Computed values

r2SCAN+rVV10 run on non-crystalline Al2O3 with 7.2 surface OH groups per square nanometer, reaction C2H3O2* + H2 → AcOH + H* at a full inhibitor layer of acetic acid (bound by AcOH + OH* → C2H3O2* + H2O; 5.4 per nm²), 1.11 nm² cell (remark: one patch of a glass that a learned potential made; the reference surface relaxed to a lower form; the slab has a lower form) finished: length of the new H-Al bond in the product = 1.59 Å